DFT results

Calculations on the reaction GeH2(g) + H* → GeH3* (insertion in a surface bond) at a surface Si atom on H-covered Si(001)-2×1 (2.36 nm² cell) with r²SCAN+rVV10 yield a transition-state interatomic distance of the Ge–Si bond made in the reaction of 2.63 Å, a transition-state interatomic distance of the Ge–H bond made in the reaction of 1.55 Å, a R(Si-H) in the transition-state geometry, bond broken of 2.42 Å and a minimum possible magnitude of the imaginary frequency at the saddle point of 441 cm^-1.